{"compound": "tetragonal W2FeB2", "space_group": "P4/mbm, #127", "method": "DFT (r2SCAN)", "max. atomic moment [μ_B]": 2.39, "magnetization [T]": 0.00, "Fermi-level spin polarization magnitude [%]": 0.00, "ferromagnetic stabilization energy relative to the lowest competing magnetic order [meV per magnetic atom]": -64}
{"compound": "orthorhombic YCoB4", "space_group": "Pbam, #55", "method": "DFT (r2SCAN)", "bulk modulus B [GPa]": 202}
{"compound": "tetragonal GeTe2", "space_group": "I4_1/acd, #142", "system": "temperature: 300", "method": "Boltzmann equation in r2SCAN", "orientation-averaged phonon thermal conductivity at room temperature from r²SCAN Boltzmann transport calculations [W/(m K)]": 0.25, "worst-direction phonon thermal conductivity kph at room temperature (Boltzmann transport, r2SCAN) [W/(m K)]": 0.23, "anisotropy factor κ_lat(max)/κ_lat(min) at room temperature from the BTE with the r2SCAN meta-GGA": 1.29, "mean relative phonon linewidth at room temperature (r2SCAN) [%]": 2.7, "off-diagonal share of κ_lat at room temperature with the r2SCAN meta-GGA [%]": 42}
{"compound": "Ca3Pd3Al", "space_group": "Cmcm", "system": "spin-orbit: if heavy", "method": "DFT (r2SCAN)", "phonon-limited resistivity at room temperature along the most conductive direction (r2SCAN, with any spin-orbit correction) [μΩ·cm]": 13.70, "r2SCAN electrical resistivity anisotropy ratio (max/min, including any SOC correction)": 3.25, "Ziman resistivity ρe-ph at T = 77 K (r²SCAN plus SOC correction, if any) [μΩ·cm]": 3.99, "relative increase in electron-phonon resistivity with temperature at room temperature in r²SCAN (spin-orbit correction included, if any) [% per K]": 0.356, "electron momentum relaxation time at room temperature (Drude model) [fs]": 16.9, "r2SCAN plasma frequency [eV]": 3.58}
{"compound": "triclinic Cs5CuNi2Al2O10", "space_group": "P1, #1", "method": "hybrid DFT (HSE06)", "computed E_gap [eV]": 3.09}
{"compound": "orthorhombic Cs2K2CuCdSnAs", "space_group": "Pmma, #51", "method": "hybrid DFT (HSE06)", "computed E_gap [eV]": 0.39}
{"compound": "CaYC", "space_group": "R3m", "system": "spin-orbit: if heavy", "method": "DFT (r2SCAN)", "electrical resistivity due to phonon scattering at room temperature along the least resistive direction [μΩ·cm]": 18.26, "ratio of the resistivity along the least conductive direction to that along the most conductive": 8.77, "Ziman resistivity ρe-ph at T = 77 K (r²SCAN plus SOC correction, if any) [μΩ·cm]": 2.77, "relative increase in electron-phonon resistivity with temperature at room temperature in r²SCAN (spin-orbit correction included, if any) [% per K]": 0.408, "r2SCAN Drude scattering time τ of electrons at room temperature, including any SOC correction [fs]": 33.1, "r²SCAN intraband plasma frequency with spin-orbit coupling correction, if any [eV]": 2.39}
{"compound": "rhombohedral KNa2AlF6", "space_group": "R3, #146", "method": "DFT (r2SCAN)", "electronic dielectric constant": 1.88, "lowest zone-centre optical mode frequency [cm^-1]": 56, "highest optical phonon frequency for q → 0 including the nonanalytic term [cm^-1]": 670, "average frequency ω_avg of the polar lattice vibrations [cm^-1]": 144}
{"compound": "monoclinic CdMn5Al4As4Se6", "space_group": "Pm, #6", "method": "hybrid DFT (HSE06)", "computed smallest valence-to-conduction band separation at the same k-point [eV]": 2.44}
{"compound": "monoclinic CdBe5Se6", "space_group": "P2_1, #4", "system": "(100)-oriented surface", "method": "DFT (r2SCAN)", "γ_surf [J/m^2]": 0.37}
{"compound": "orthorhombic Ti2BO", "space_group": "Cmcm, #63", "method": "DFT (r2SCAN)", "remark": "the magnetic order is undecided", "max. atomic moment [μ_B]": 0.30, "magnetization [T]": 0.00, "Fermi-level spin polarization magnitude [%]": 0.00, "ferromagnetic stabilization energy relative to the lowest competing magnetic order [meV per magnetic atom]": -1}
{"compound": "orthorhombic ScNbB4", "space_group": "Immm, #71", "method": "DFT (r2SCAN)", "shear modulus μ [GPa]": 248, "Young's modulus of elasticity [GPa]": 559}
{"compound": "orthorhombic NiAl2O4", "space_group": "Imma, #74", "method": "r2SCAN+U", "bulk modulus B [GPa]": 226}
{"compound": "cubic CaAu5", "space_group": "F-43m, #216", "method": "DFT (r2SCAN)", "D_calc [g cm⁻³]": 14.38, "ΔE vs. competing phases [meV per atom]": 2, "cohesive energy [eV per atom]": 3.62, "DOS(EF) [per eV per atom]": 0.27}
{"compound": "monoclinic CaMnAlF7", "space_group": "P2/m, #10", "method": "r2SCAN+U", "D_calc [g cm⁻³]": 2.92, "ΔE vs. competing phases [meV per atom]": 54}
{"compound": "hexagonal LaPa7O19", "space_group": "P-6c2, #188", "method": "hybrid DFT (HSE06)", "computed smallest valence-to-conduction band separation at the same k-point [eV]": 4.79}
{"compound": "AgCuO2", "space_group": "P2/m", "method": "Boltzmann equation in r2SCAN+U", "remark": "without scattering by electrons or spins", "ratio of maximum to minimum directional lattice thermal conductivity at room temperature from the Boltzmann transport equation with r2SCAN+U": 2.72, "κ_lat along the lowest-conductivity axis (T = 300 K, BTE, r²SCAN+U) [W/(m K)]": 7.39, "κl,avg (300 K, phonon BTE, r2SCAN+U) [W/(m K)]": 11.81}
{"compound": "Y3O4F", "space_group": "C2/c", "method": "DFT (r2SCAN)", "average volume per atom [Å^3/atom]": 14.7}
{"compound": "trigonal Li2SnF6", "space_group": "P-31m, #162", "method": "DFT (r2SCAN)", "shear modulus μ [GPa]": 42, "Young's modulus of elasticity [GPa]": 105}
{"compound": "orthorhombic FeAlO2(OH)2", "space_group": "Pmn2_1, #31", "method": "hybrid DFT (HSE06)", "computed E_gap [eV]": 3.25}
{"compound": "monoclinic Pb2BiIn3S8", "space_group": "C2/m, #12", "method": "DFT (r2SCAN)", "net spin moment [μ_B/atom]": 0.00}
{"compound": "Ag2MgSiSe4", "space_group": "I-42m", "method": "r2SCAN+rVV10", "bulk modulus B [GPa]": 57}
{"compound": "trigonal ordered Ge0.1Si0.9C", "space_group": "P3m1, #156", "system": "(11-20)-oriented surface", "method": "DFT (r2SCAN)", "γ_surf [J/m^2]": 3.05}
{"compound": "LiBaAs", "space_group": "P4/nmm", "method": "rev-vdW-DF2", "average volume per atom [Å^3/atom]": 25.9}